Calculated properties

formula	system	functional	remark	result
SiO₂(101) (α-cristobalite, 4.9 single silanols/nm²)	band of the bend of OH bonded to Si (2 modes per cell) at the reacting site after the step Hf-O-H* + GaMe3 → Hf-O-GaMe2* + CH4 (earlier: HfCl4 binds at O-H and loses Cl as HCl, then H2O replaces the grafted group's Cl with OH, releasing HCl (three times)), supercell cross-section 1.6 nm²	DFT-PBEsol	not checked against measurements; the product may have lower forms	infrared intensity (per cell, field normal to the surface) 100 km/mol
(101̄0) surface of β-Si₃N₄ bearing 4.5 NH₂ and 4.5 NH per square nanometer	band of the antisymmetric N-H stretch of NH2 bonded to Si (one mode per cell) at the reacting site after the step N-H* + Hf(NMe2)4 → N-Hf(NMe2)3* + HNMe2, supercell cross-section 1.3 nm²	r²SCAN+rVV10	not checked against measurements; the product may have lower forms	infrared intensity (per cell, field normal to the surface) 0.3 km/mol
a-InGaZnO₄ (6.9 OH/nm²)	band of the wag of SiH2 bonded to N and O (one mode per cell) at the reacting site before the step O-H* + O-SiH2(NHtBu)* → (O)2SiH2* + tBuNH2 (earlier: SiH2(NHtBu)2 binds at O-H and loses NHtBu as tBuNH2), supercell cross-section 1.2 nm²	rev-vdW-DF2	not checked against measurements; one small patch, and a learned potential made the glass	infrared intensity (per cell, field normal to the surface) 1.5 km/mol
hydrogen-terminated silicon (100)-(2×1) with one hydrogen atom at each end of every dimer	band of the symmetric C-H stretch of CH3 bonded to N (2 modes per cell) at the reacting site after the step Si-H* + Mo(NtBu)2(NMe2)2 → Si-Mo(NtBu)2(NMe2)* + HNMe2, supercell cross-section 1.2 nm²	DFT-PBEsol	not checked against measurements; the product may have lower forms; rough, from few k-points	infrared intensity (per cell, summed over both in-plane directions) 190 km/mol
(2×1)-reconstructed Ge(100) surface with each dimer capped by one OH and one H and all OH on the same side of the row	band of the Ge-O stretch of OH bonded to Ge (2 modes per cell) at the reacting site after the step O-H* + HfCl4 → O-HfCl3* + HCl, supercell cross-section 1.3 nm²	DFT-PBEsol	not checked against measurements; the product may have lower forms; rough, from few k-points	infrared intensity (per cell, summed over both in-plane directions) 72 km/mol
bare Ir(111)	band of the antisymmetric deformation of CH3 bonded to Si (6 modes per cell) at the reacting site before the step Cl* + SiMe3* → SiMe3Cl (earlier: SiMe3Cl dissociates at its bond to Cl), 1.0 nm² cell	r²SCAN+rVV10	not checked against measurements	infrared intensity (per cell, field normal to the surface) 2.5 km/mol
hydroxyl-terminated α-Al₂O₃(0001) (15.3 μ-OH/nm²)	band of the symmetric Si-C stretch of CH3 bonded to Si (one mode per cell) at the reacting site before the step O-SiMe3* + Al2Me6 → O-Al2Me5* + SiMe4 (earlier: SiMe3(NMe2) binds at O-H and loses NMe2 as HNMe2), supercell cross-section 1.4 nm²	r²SCAN+rVV10	not checked against measurements	infrared intensity (per cell, field normal to the surface) 10 km/mol
bare rutile SnO2(110)	band of the symmetric Hf-O stretch of O bonded to Hf and two Sn (mixed with the skeletal bend at Sn bonded to six O; one mode per cell) at the reacting site after the step HfCl4 → HfCl3* + Cl*, 1.3 nm² cell	rev-vdW-DF2	not checked against measurements; the product may have lower forms	infrared intensity (per cell, field normal to the surface) 58 km/mol
Ru(0001) (clean)	band of the W-F stretch of F bonded to W (one mode per cell) at the reacting site after the step WF4* → WF3* + F* (earlier: WF6 dissociates at its bond to F, then the fragment gives F to the face), supercell cross-section 1.0 nm²	r²SCAN+rVV10	not checked against measurements; the product may have lower forms	infrared intensity (per cell, field normal to the surface) 100 km/mol
pristine m-HfO₂(1̄11) surface	band of the torsion of CH3 bonded to N (mixed with the skeletal bend at Si bonded to two C, N and O; rock of CH3 bonded to Si; the highest in wavenumber of 3 such; one mode per cell) at the reacting site after the step SiMe2(NMe2)2 → SiMe2(NMe2)* + NMe2*, supercell cross-section 1.3 nm²	r²SCAN+rVV10	not checked against measurements; the product may have lower forms	infrared intensity (per cell, field normal to the surface) 0.0 km/mol
Si₀.₅Ge₀.₅(100) with OH on the Si atom and H on the Ge atom of every dimer, alternating sides along the row	band of the rock of CH3 bonded to N (the 3rd highest in wavenumber of 3 such; 6 modes per cell) at the reacting site after the step O-H* + Hf(NMe2)4 → O-Hf(NMe2)3* + HNMe2, supercell cross-section 1.2 nm²	rev-vdW-DF2	not checked against measurements; one random arrangement of the alloy; the product may have lower forms	infrared intensity (per cell, field normal to the surface) 2.0 km/mol
Mo(110) (clean)	band of the W-F stretch of F bonded to Mo and W (2 modes per cell) at the reacting site before the step WF5* → WF4* + F* (earlier: WF6 dissociates at its bond to F), supercell cross-section 1.1 nm²	r²SCAN+rVV10	not checked against measurements	infrared intensity (per cell, field normal to the surface) 4.5 km/mol
4H-SiC(0001) with 1 ML of OH atop the surface Si atoms	band of the rock of CH3 bonded to Si (mixed with the Si-O stretch of OH bonded to Si; the highest in wavenumber of 3 such; 3 modes per cell) at the reacting site after the step O-H* + SiMe3(NMe2) → O-SiMe3* + HNMe2, supercell cross-section 1.0 nm²	DFT-PBEsol	not checked against measurements; an idealized termination; the product may have lower forms	infrared intensity (per cell, field normal to the surface) 60 km/mol